Computed values

When the (101) surface of Ta4NiP [P4/mcc] (5.7 Å film) is calculated with r²SCAN+rVV10, the E_vac − EF is 4.20 eV. When a neutral S antisite on the Se site (site 3 of 4) in SnGe2SSe2 [P1, #1] (36-atom supercell, elemental reference states) is calculated with LDA (remark: doubtful: it includes the strain energy of another functional's geometry), the energy of formation is -0.27 eV. We ran r²SCAN on Mn2Al3Si2 [Cm, #8] and found that its computed VBM–CBM gap is 0.00 eV. When the (100) surface of CdHg4Te5 [Imm2] (9.2 Å film) is calculated with r²SCAN, the γ_surf is 0.17 J/m2. When neutral interstitial B in InSb4Te7 [P-3m1, #164] (36-atom supercell, elemental reference states) is calculated with r²SCAN+D3(BJ), the energy of formation is 2.17 eV. When HfZrO4 [I41/amd] is calculated with PBEsol, the computed VBM–CBM gap is 3.48 eV. When Sc2InSe [P63/mmc, #194] is calculated with r²SCAN, the DOS within ~0.2 eV of EF is 0.575 states/eV per atom. We ran MACE-MPA-0 (machine-learned potential) on a neutral Pd vacancy (site 2 of 3) in Ba2ScPd4Sb3 [P-4m2, #115] (30-atom supercell, elemental reference states) and found that its energy of formation is 1.08 eV. We ran LDA on Rb3KZn2SnPb [Pm, #6] (remark: doubtful: it includes the strain energy of another functional's geometry) and found that its ΔE_mix vs. Pm Rb3KZn2Pb2 and Pm Rb3KZn2Sn2 is 0.296 meV per atom. When Sc2Pd2Pb [P4/mbm] is calculated with PBEsol, the DOS within ~0.4 eV of EF is 0.549 states/eV per atom. When Co6Ga4Sn3Ge [C2, #5] is calculated with PBEsol (remark: doubtful: it relaxed to a cell whose proportions differ from the given one's by over 8%), the DOS within ~0.4 eV of EF is 0.600 states/eV per atom, the electron spin polarization in an energy window around EF is -3.30 %, the highest spin moment of any atom is 0.419 μ_B and the ΔE_mix vs. Immm Co3Ga2Ge2 and Immm Co3Ga2Sn2 is 10.53 meV per atom. When a neutral Ag antisite on the Mo site (site 3 of 3) in Mo7Ag [P4/mmm, #123] (32 atoms/cell) is calculated with r²SCAN, the mean radial displacement of the defect's first coordination shell (positive outward) is 0.085 angstrom and the largest host-atom relaxation distance is 0.088 angstrom.